Computed values

fcc Al(100) on top of tetragonal MnGa(001) was studied in r²SCAN+rVV10, where its work of separation equals 4.20 J/m² and its shortest distance across equals 2.67 Å. Within r²SCAN+rVV10, Fm-3m SrF2(110) on P63/mmc MgMoN2(10-12) is found to have a work of separation of 0.798 J/m², a shortest distance across of 2.06 Å and an interface dipole of -2.02 eV. bcc W(100) on top of orthorhombic TiSi(210) was studied in r²SCAN+rVV10, where its work of separation equals 4.32 J/m², its shortest distance across equals 2.40 Å and its contact potential equals 0.0192 eV. F-43m BN(110) on F-43m ScNiBi(110) was studied in r²SCAN+rVV10, where its work of separation equals 1.36 J/m², its shortest distance across equals 2.01 Å and its interface dipole equals 1.18 eV. Within r²SCAN+rVV10, orthorhombic Ag3Sn(100) on top of cubic BAs(111)B (remark: this method failed a lab check: work of separation) is found to have a work of separation of 1.17 J/m². Within r²SCAN+rVV10, tetragonal CoPt(101) on top of tetragonal FePt(101) is found to have a work of separation of 4.37 J/m², a shortest distance across of 2.63 Å and a contact potential of 0.283 eV. Within r²SCAN+rVV10, cubic PbS(100) on top of cubic Ge(110), lattice match 2 is found to have a work of separation of 0.777 J/m², a shortest distance across of 2.30 Å and an interface dipole of -0.539 eV. Within r²SCAN+rVV10, fcc Al(100) on top of tetragonal TiH2(101), lattice match 2 is found to have a work of separation of 1.90 J/m², a shortest distance across of 1.90 Å and a contact potential of 0.144 eV. Within r²SCAN+rVV10, Pm-3m YMg(100) on R-3m B6O(10-11), fit 2 (remark: this method failed a lab check: work of separation) is found to have a work of separation of 4.04 J/m². cubic Ar(110) on top of orthorhombic MoO3(100) was studied in r²SCAN+rVV10, where its work of separation equals 0.0927 J/m², its shortest distance across equals 3.25 Å and its interface dipole equals -0.121 eV. Within r²SCAN+rVV10, tetragonal YSi2(001) on top of cubic TaIr3(100) is found to have a work of separation of 6.55 J/m², a shortest distance across of 2.35 Å and a contact potential of -0.547 eV. Within r²SCAN+rVV10, orthorhombic Ir3Si4(100) on top of orthorhombic ScGe(010) is found to have a work of separation of 2.58 J/m², a shortest distance across of 2.42 Å and a contact potential of 1.95 eV. cubic ZrN(100) on top of cubic CaO(100) was studied in r²SCAN+rVV10 (remark: this method failed a lab check: work of separation), where its work of separation equals 2.55 J/m². Within r²SCAN+rVV10, trigonal SrMg2As2(10-11) on top of tetragonal ZnSnAs2(110) is found to have a work of separation of 0.556 J/m², a shortest distance across of 2.56 Å and an interface dipole of -1.50 eV. Within r²SCAN+rVV10, tetragonal PrSF(001) on top of rhombohedral RbHoS2(10-11) is found to have a work of separation of 0.359 J/m², a shortest distance across of 2.89 Å and an interface dipole of 2.02 eV. Within r²SCAN+rVV10, Ir(111) on LaAlO3(11−20) (rhombohedral perovskite structure) (remark: this method failed a lab check: a work of adhesion's change between two substrates) is found to have a work of separation of 1.36 J/m², a work of adhesion (at most twice the metal's surface energy) of 1.36 J/m² and a contact angle of 122 degrees.